InNZr3 (space group C2/m) | DFT (r2SCAN) | elastic stiffness constant C46: 0.1 GPa
AgBaPtSb2 (space group P4/nmm) | r2SCAN+rVV10 | elastic stiffness constant C11: 122 GPa | elastic stiffness constant C12: 50.3 GPa | elastic stiffness constant C13: 59.9 GPa | elastic stiffness constant C33: 118 GPa | elastic stiffness constant C44: 36.8 GPa | elastic stiffness constant C66: 31.9 GPa
AlGe2YZn (space group P3m1) | DFT (r2SCAN) | elastic stiffness constant C11: 161 GPa | elastic stiffness constant C12: 45.4 GPa | elastic stiffness constant C13: 39.3 GPa | elastic stiffness constant C33: 146 GPa | elastic stiffness constant C44: 36.8 GPa | elastic stiffness constant C14: 8.5 GPa
K2Mo2NiO8 (space group Cmce) | r2SCAN+U | elastic stiffness constant C11: 83.8 GPa | elastic stiffness constant C12: 17.8 GPa | elastic stiffness constant C13: 39.4 GPa | elastic stiffness constant C22: 64.9 GPa | elastic stiffness constant C23: 20.7 GPa | elastic stiffness constant C33: 86.8 GPa
TbCoO3 (space group Pnma) | r2SCAN+U | elastic stiffness constant C11: 307 GPa | elastic stiffness constant C12: 136 GPa | elastic stiffness constant C13: 188 GPa | elastic stiffness constant C22: 419 GPa | elastic stiffness constant C23: 140 GPa | elastic stiffness constant C33: 334 GPa
Au4Ca3Mg4 (space group Immm) | DFT (r2SCAN) | elastic stiffness constant C44: 17.0 GPa | elastic stiffness constant C55: 20.2 GPa | elastic stiffness constant C66: 37.3 GPa
Mn2CoInN (space group P4/mmm) | DFT (r2SCAN) | elastic stiffness constant C11: 217 GPa | elastic stiffness constant C12: 80.3 GPa | elastic stiffness constant C13: 83.1 GPa | elastic stiffness constant C33: 201 GPa | elastic stiffness constant C44: 71.7 GPa | elastic stiffness constant C66: 74.9 GPa
La4PtTe3 (space group Cmmm) | r2SCAN+rVV10 | elastic stiffness constant C44: 18.0 GPa | elastic stiffness constant C55: 44.4 GPa | elastic stiffness constant C66: 20.2 GPa